- MgLa₂Y [#119]: r2SCAN density of states within about 0.2 eV of the Fermi energy 1.402 states/eV per atom, average vF 2.536 10⁵ m/s
- In₅Ga₃Te₂Se₆ [#1]: TASK calculated largest gap near EF 1.541 eV, calculated highest occupied to lowest unoccupied eigenvalue gap 1.541 eV
- Cs2K2ZnBi2 [R-3m]: LDA atomic volume 44.2 A^3/atom
- Mo₅S₇SeTe₂, I_Te center (site 2 of 2) in a sheet, 16.7% I: WC total spin magnetic moment of the cell 1 μ_B, max. atomic spin moment ms 0.513 μ_B